crystal; space group; system; theory; computed energy band gap [eV]; measured
Ga4PBi3; P-43m; -; DFT-r2SCAN; 0.00; -
Rb2LiRhBr6; P-3m1; -; DFT-HSE06; 3.05; -
intermetallic Ca₂Pt₂In; #15; (010) surface, 11.3 Å film; HISS; 0.00; -
niobium sulfide (Nb₃S₄); #164; -; DFT (LDA); 0.00; Nb3S4 (P63/m): band gap 0 eV (a metal, no gap)
titanium nickel antimonide (TiNiSb); #216; (110) surface, 6.2 Å film; DFT-r2SCAN; 0.00; -
As5 B4 Ga1; #44; (100) surface, 5.2 Å film; DFT-HSE06; 0.33; -
platinum monoboride; #164; (112̄0) surface, 7.7 Å film; DFT-r2SCAN; 0.00; -
intermetallic Ag₂CuAl₄; #44; (010) surface, 9.6 Å film; DFT-HSE06; 0.00; -